Calculated properties

Calculations on Ge13Te37Se50 glass with r2SCAN+rVV10 (remark: a learned potential made the glass; its conductivities tend to be high) yield a Cahill-Watson-Pohl minimum thermal conductivity at T = 300 K of 0.23 W m-1 K-1, a Cahill–Pohl κ_min(T → ∞) of 0.24 W m-1 K-1, a longitudinal speed of sound of 2.11 km s⁻¹ and a transverse speed of sound of 1.12 km s⁻¹.

With r2SCAN+rVV10, we obtain for 37.9Y2O3·27.6HfO2·27.6ZrO2·6.9SiO2 glass (remark: a learned potential made the glass) a Cahill-Watson-Pohl minimum thermal conductivity at T = 300 K of 0.94 W m-1 K-1, a Cahill–Pohl κ_min(T → ∞) of 1.1 W m-1 K-1, a longitudinal speed of sound of 5.28 km s⁻¹ and a transverse speed of sound of 2.72 km s⁻¹.

Calculations on 38.3Y2O3·43.8HfO2·18Ta2O5 glass with r2SCAN+rVV10 (remark: a learned potential made the glass) yield a Cahill-Watson-Pohl minimum thermal conductivity at T = 300 K of 0.89 W m-1 K-1, a Cahill–Pohl κ_min(T → ∞) of 0.99 W m-1 K-1, a longitudinal speed of sound of 4.89 km s⁻¹ and a transverse speed of sound of 2.52 km s⁻¹.

With r2SCAN+rVV10, we obtain for 24Bi2O3·13Al2O3·63TeO2 glass (remark: a learned potential made the glass) a Cahill-Watson-Pohl minimum thermal conductivity at T = 300 K of 0.55 W m-1 K-1, a Cahill–Pohl κ_min(T → ∞) of 0.57 W m-1 K-1, a longitudinal speed of sound of 3.06 km s⁻¹ and a transverse speed of sound of 1.73 km s⁻¹.

Calculations on Si0.79Al0.21O1.548N0.231 glass with r2SCAN+rVV10 (remark: a learned potential made the glass; the cells have voids) yield a Cahill-Watson-Pohl minimum thermal conductivity at T = 300 K of 1.2 W m-1 K-1, a Cahill–Pohl κ_min(T → ∞) of 1.4 W m-1 K-1, a longitudinal speed of sound of 6.82 km s⁻¹ and a transverse speed of sound of 3.93 km s⁻¹.

Calculations on Ge50Te33Se17 glass with r2SCAN+rVV10 (remark: a learned potential made the glass; its conductivities tend to be high) yield a Cahill-Watson-Pohl minimum thermal conductivity at T = 300 K of 0.33 W m-1 K-1, a Cahill–Pohl κ_min(T → ∞) of 0.34 W m-1 K-1, a longitudinal speed of sound of 2.72 km s⁻¹ and a transverse speed of sound of 1.51 km s⁻¹.

Calculations on (Ta2O5)0.78(Y2O3)0.22 glass with r2SCAN+rVV10 (remark: a learned potential made the glass) yield a Cahill-Watson-Pohl minimum thermal conductivity at T = 300 K of 0.83 W m-1 K-1, a Cahill–Pohl κ_min(T → ∞) of 0.91 W m-1 K-1, a longitudinal speed of sound of 4.40 km s⁻¹ and a transverse speed of sound of 2.33 km s⁻¹.

Calculations on Ga13Ge23Sb23Se41 glass with r2SCAN+rVV10 (remark: a learned potential made the glass; its conductivities tend to be high) yield a Cahill-Watson-Pohl minimum thermal conductivity at T = 300 K of 0.36 W m-1 K-1, a Cahill–Pohl κ_min(T → ∞) of 0.37 W m-1 K-1, a longitudinal speed of sound of 2.84 km s⁻¹ and a transverse speed of sound of 1.60 km s⁻¹.

Calculations on 39.9Al2O3·32.2SiO2·28MgO glass with r2SCAN+rVV10 (remark: a learned potential made the glass) yield a Cahill-Watson-Pohl minimum thermal conductivity at T = 300 K of 1.3 W m-1 K-1, a Cahill–Pohl κ_min(T → ∞) of 1.7 W m-1 K-1, a longitudinal speed of sound of 7.34 km s⁻¹ and a transverse speed of sound of 4.01 km s⁻¹.

With r2SCAN+rVV10, we obtain for amorphous Hf80Y12Sr8 oxynitride with 6% N (remark: a learned potential made the glass) a Cahill-Watson-Pohl minimum thermal conductivity at T = 300 K of 0.84 W m-1 K-1, a Cahill–Pohl κ_min(T → ∞) of 0.92 W m-1 K-1, a longitudinal speed of sound of 4.61 km s⁻¹ and a transverse speed of sound of 2.35 km s⁻¹.

Calculations on amorphous Sb31Ge22Se47 with r2SCAN+rVV10 (remark: a learned potential made the glass; its conductivities tend to be high) yield a Cahill-Watson-Pohl minimum thermal conductivity at T = 300 K of 0.30 W m-1 K-1, a Cahill–Pohl κ_min(T → ∞) of 0.31 W m-1 K-1, a longitudinal speed of sound of 2.50 km s⁻¹ and a transverse speed of sound of 1.37 km s⁻¹.

Calculations on Ge23Si29Se24S24 glass with r2SCAN+rVV10 (remark: a learned potential made the glass; its conductivities tend to be high) yield a Cahill-Watson-Pohl minimum thermal conductivity at T = 300 K of 0.46 W m-1 K-1, a Cahill–Pohl κ_min(T → ∞) of 0.48 W m-1 K-1, a longitudinal speed of sound of 3.49 km s⁻¹ and a transverse speed of sound of 2.03 km s⁻¹.

Calculations on 23.4In2O3·18.4Ga2O3·31.2SnO2·27ZnO glass with r2SCAN+rVV10 (remark: a learned potential made the glass) yield a Cahill-Watson-Pohl minimum thermal conductivity at T = 300 K of 0.93 W m-1 K-1, a Cahill–Pohl κ_min(T → ∞) of 1.0 W m-1 K-1, a longitudinal speed of sound of 5.05 km s⁻¹ and a transverse speed of sound of 2.56 km s⁻¹.

With r2SCAN+rVV10, we obtain for 57.1SiO2·14.3Li2O·28.6SrO glass (remark: a learned potential made the glass) a Cahill-Watson-Pohl minimum thermal conductivity at T = 300 K of 0.97 W m-1 K-1, a Cahill–Pohl κ_min(T → ∞) of 1.1 W m-1 K-1, a longitudinal speed of sound of 5.33 km s⁻¹ and a transverse speed of sound of 2.91 km s⁻¹.

With r2SCAN+rVV10, we obtain for 69.3SiO2·30.7Al2O3 glass (remark: a learned potential made the glass) a Cahill-Watson-Pohl minimum thermal conductivity at T = 300 K of 1.1 W m-1 K-1, a Cahill–Pohl κ_min(T → ∞) of 1.3 W m-1 K-1, a longitudinal speed of sound of 6.26 km s⁻¹ and a transverse speed of sound of 3.61 km s⁻¹.

With r2SCAN+rVV10, we obtain for 43.9Al2O3·56.1SiO2 glass (remark: a learned potential made the glass) a Cahill-Watson-Pohl minimum thermal conductivity at T = 300 K of 1.3 W m-1 K-1, a Cahill–Pohl κ_min(T → ∞) of 1.6 W m-1 K-1, a longitudinal speed of sound of 6.96 km s⁻¹ and a transverse speed of sound of 3.98 km s⁻¹.